Computed values

Calculations on interstitial H near the interface of SiO2 on relaxed Si0.25Ge0.75(001) (8.6 Å into Si0.25Ge0.75 from interface 1, bonded to 1 Ge + 1 Si at charge +1 and to 1 Si at charge -1) with HSE06 (remark: one site in one model; a metastable level; this method missed its lab check; includes rebonding) yield an ε_vert(-1→0) − E_VBM(Si0.25Ge0.75) of -0.21 eV, a relaxation energy after the vertical transition from charge -1 to 0 of 0.25 eV and a mass-weighted displacement ΔQ between charge states 0 and -1 of 7.1 amu^½ Å.